ScSBr (Pmmn) was studied in r2SCAN+rVV10, where its hole density of states mass equals 0.99 m_e, its effective density of valence states at 300 K equals 2.5e+19 per cm³ and its distance to the next valence band equals 0.02 eV.

TlLiHPO3 (C2) was studied in r2SCAN+rVV10, where its hole density of states mass equals 6.8 m_e, its effective density of valence states at 300 K equals 4.4e+20 per cm³ and its distance to the next valence band equals 0.11 eV.

PtSeO3 (P21/m) was studied in r2SCAN+rVV10, where its hole density of states mass equals 2.1 m_e, its effective density of valence states at 300 K equals 7.6e+19 per cm³ and its distance to the next valence band equals 0.24 eV.

Within r2SCAN+rVV10, K(NH3)2Cl (C2/c) is found to have a hole density of states mass of 12 m_e, an effective density of valence states at 300 K of 1e+21 per cm³ and a distance to the next valence band of 0.00 eV.

Within r2SCAN+rVV10, CaCdBr4 (C2/m) is found to have a hole density of states mass of 5.8 m_e, an effective density of valence states at 300 K of 3.5e+20 per cm³ and a distance to the next valence band of 0.00 eV.

Within r2SCAN+rVV10, CH4LiO3P (P21/c) is found to have a hole density of states mass of 8.7 m_e, an effective density of valence states at 300 K of 6.5e+20 per cm³ and a distance to the next valence band of 0.00 eV.

Within r2SCAN+rVV10, Sm(IO3)3·2H2O (P-1) is found to have a hole density of states mass of 9.1 m_e, an effective density of valence states at 300 K of 6.9e+20 per cm³ and a distance to the next valence band of 0.01 eV.

In2PbI2Br2 (C2/m) was studied in r2SCAN+rVV10, where its hole density of states mass equals 2.4 m_e, its effective density of valence states at 300 K equals 9.1e+19 per cm³ and its distance to the next valence band equals 0.61 eV.

SnHPO4 (tin(II) hydrogen phosphate) (P21/c) was studied in r2SCAN+rVV10, where its hole density of states mass equals 1.5 m_e, its effective density of valence states at 300 K equals 4.7e+19 per cm³ and its distance to the next valence band equals 0.23 eV.

LiGaN4H8 (P21) was studied in r2SCAN+rVV10, where its hole density of states mass equals 3.0 m_e, its effective density of valence states at 300 K equals 1.3e+20 per cm³ and its distance to the next valence band equals 0.18 eV.

Within r2SCAN+rVV10, C6H28As4N2O20Zn4 (P-1) is found to have a hole density of states mass of 13 m_e, an effective density of valence states at 300 K of 1.1e+21 per cm³ and a distance to the next valence band of 0.00 eV.

Within r2SCAN+rVV10, In2CdI2Cl2 (C2/m) is found to have a hole density of states mass of 5.8 m_e, an effective density of valence states at 300 K of 3.5e+20 per cm³ and a distance to the next valence band of 0.04 eV.